DFT results

| formula | case | functional | remark | activation energy of the reverse reaction starting from the adsorbed products [eV] |
|---|---|---|---|---|
| hydroxylated α-Al2O3(0001), with 15.3 bridging OH per nm² | reaction O-H* + O-SiH(NMe2)2* → (O)2SiH(NMe2)* + HNMe2 (later ligand exchange; following O-H* + SiH(NMe2)3 → O-SiH(NMe2)2* + HNMe2; the grafted Si is bonded to one O of the surface), 1.37 nm² cell | ωB97M-V//r²SCAN+rVV10 | r2SCAN+rVV10 missed its lab check on barriers; a higher saddle may lie on the way; a lower path may exist; other bonds change too; the by-product is still bonded | 0.79 |